DFT results

Task: estimate the r²SCAN result for MnBO3 (R-3).
Answer: formation energy -2.31 eV per atom

Q: What does GGA-PBE give for Ti₆Si₂B (P6̄2m, no. 189)?
A: The shear modulus is 103 GPa and the Young's modulus is 252 GPa.

Q: What does r2SCAN+rVV10 give for Y₈Ge₃I₈ (P2/m, no. 10)?
A: The density is 5.11 g/cm³, the cohesive energy is 4.44 eV/atom and the states at Fermi level is 0.392 per eV per atom.

Task: estimate the r²SCAN result for PtNaRbAs₂ (Cmme, no. 67).
Answer: density 4.53 g/cm³, energy above competing phases 70 meV/atom and cohesive energy 3.19 eV/atom

Task: estimate the r²SCAN result for CuPt₂Pa₃P₃ (P6̄m2, no. 187).
Answer: computed band gap 0.00 eV

Task: estimate the r2SCAN+rVV10 result for β-MnO₂ (P4₂/mnm, no. 136).
Answer: bulk modulus 260 GPa
In experiments on it, the bulk modulus is 260 GPa (pyrolusite, isothermal).

Task: estimate the GGA-PBE result for Ag3F13 (P1).
Answer: volume 17.8 Å³ per atom

Task: estimate the r²SCAN result for Co₇Fe₁₆Y₆ (Fm3̄m, no. 225).
Answer: largest atomic moment 2.95 μB, magnetisation 1.34 T, size of the spin polarisation at Fermi level 46 % and lead of parallel spins over the best other order 69 meV per magnetic atom

Task: estimate the r2SCANh result for LiAlS2 (Pna21).
Answer: computed band gap 5.42 eV

Task: estimate the GGA-PBE result for VCaF₅ (C2/c, no. 15).
Answer: density 2.95 g/cm³, energy above competing phases -1 meV/atom and cohesive energy 5.19 eV/atom

Task: estimate the HSE06 result for ThAc₂O₄Br₂ (I4/mmm, no. 139).
Answer: computed least direct gap 5.61 eV

Q: What does HSE06 give for normal spinel In₂MgS₄?
A: The computed least direct gap is 2.75 eV.

Task: estimate the r2SCANh result for MgSnP2 (P-4m2).
Answer: computed least direct gap 1.49 eV and density 3.44 g/cm³

Q: What does a calculation of the electrons' pair interaction (RPA screening on LDA's bands) give for Co₂CaB₂ (I4/mmm, no. 139)?
A: The screened Coulomb repulsion μ is 0.10.

Q: What does r²SCAN give for GdCl₃ (R3̄c, no. 167)?
A: The computed least direct gap is 4.07 eV.

Task: estimate the r2SCAN+D4 result for TiSbI3Cl4 (R-3).
Answer: volume 37.0 Å³ per atom